First-principles data

Formula	Case	Method	Remark	Result
surface-hydroxylated (-111)-oriented monoclinic HfO₂ carrying 2.3 terminally bound and 2.3 bridged OH per nm²	reaction O-H* + Ru(EtCp)2 → O-Ru(EtCp)* + EtCpH (Ru(EtCp)2 = bis(ethylcyclopentadienyl)ruthenium), A = 1.31 nm², P = 10 Pa	transition-state theory on HSE06-D3(BJ)//r2SCAN+rVV10	r2SCAN+rVV10 missed its lab check on sticking probabilities; an upper limit	lg(r_net / s⁻¹) per site, competing pathways excluded, T = 150 °C -15.0; lg(r_net / s⁻¹) per site, competing pathways excluded, T = 250 °C -10.8; lg(r_net / s⁻¹) per site, competing pathways excluded, T = 350 °C -8.7; lg(r_net / s⁻¹) per site, competing pathways excluded, T = 450 °C -7.5
clean TiN(100)	reaction [C2H5S]* + MoCl5 → Cl* + [C2H5S]MoCl4* at a full inhibitor layer of diethyl disulfide (bound by Et2S2 → 2 C2H5S*; 2.8 per nm²), less one molecule per cell,, A = 1.78 nm², P = 10 Pa	transition-state theory on r2SCAN+rVV10	not checked against measurements; from a constrained structure, not a true saddle; in the adsorbed product the ligand only bridges to the surface; with estimated vibrations	lg(k_rev/s⁻¹), T = 400 °C 11.8